First-principles data

Cr2Cu2SrBaAs4 in C222
functional: HSE06
calculated bandgap: 0.00 eV

Cs2SrPbCl6 in Fm-3m
functional: DD-RSH-CAM
calculated bandgap: 6.81 eV

TiZrHfS6 in P3m1, +1.5% uniaxial strain along [11-20], other dimensions held
functional: HSE06+D3(BJ)
calculated bandgap: 0.96 eV

Nb2ZrSi6 in C222
functional: r²SCAN+rVV10
calculated bandgap: 0.00 eV

Cu2Hf in I4/mmm
functional: r²SCAN
calculated bandgap: 0.00 eV

ZnLiRbS2 in C2/c, +3% biaxial strain in the (100) plane
functional: HSE06
calculated bandgap: 3.61 eV

rhombohedral Sb, +1.5% biaxial strain in the (10-10) plane
functional: r²SCAN
calculated bandgap: 0.00 eV
lab value: unstrained Sb (amorphous): band gap 0.1 eV

1T-NbTe2, at 0.5 GPa
functional: optB88-vdW
calculated bandgap: 0.00 eV
lab value: NbTe2 (phase not stated) at ambient pressure: band gap 0 eV (metallic, no gap)

Al3P2Sb in I-4m2, +2% uniaxial strain along [001]
functional: SCAN0
calculated bandgap: 2.26 eV

Ge5Si3 in R3m
functional: HSEsol
calculated bandgap: 0.98 eV

Bi3Rb3Te2SSe3 in Cm, on the lattice of K3Bi3Te2SSe3
functional: HSE06
calculated bandgap: 1.61 eV

Mg5HgS3Se3 in P3m1
functional: BEEF-vdW
calculated bandgap: 1.37 eV

Fe7Ga in I4/mmm, +3% biaxial strain in the (110) plane
functional: HSE06
calculated bandgap: 0.00 eV

HgCdCuAs2O8 in P1
functional: PBEsol+U
calculated bandgap: 1.19 eV

Sr2IrCd in Cm, +2.25% biaxial strain in the (001) plane
functional: r²SCAN
calculated bandgap: 0.00 eV

Zr4N4At3Br in Fmm2
functional: DD-PBE0
calculated bandgap: 1.77 eV

Sc4AlN5 in Immm
functional: HISS
calculated bandgap: 1.83 eV

Li6Br2ICl3 in P1
functional: GW (G₀W₀@PBEsol)
calculated bandgap: 6.94 eV

Cd3Mg3Se2Te4 in P3m1, -0.5% biaxial strain in the (0001) plane
functional: RS-DDH
calculated bandgap: 1.94 eV

LiSn in P2/m
functional: PBEsol
calculated bandgap: 0.00 eV
lab value: band gap 0 eV (metallic, no gap)

ZnMgS2 in P3m1, +2.4% biaxial strain in the (0001) plane, other dimensions held
functional: DD-RSH-CAM
calculated bandgap: 4.13 eV

Sn5SSe2Te2 in R-3m
functional: PBEsol
calculated bandgap: 0.00 eV

Rh3CuIn4 in P4/mmm
functional: LDA
calculated bandgap: 0.00 eV

SnZr2S5Se in P3m1, at 3 GPa
functional: TASK
calculated bandgap: 1.08 eV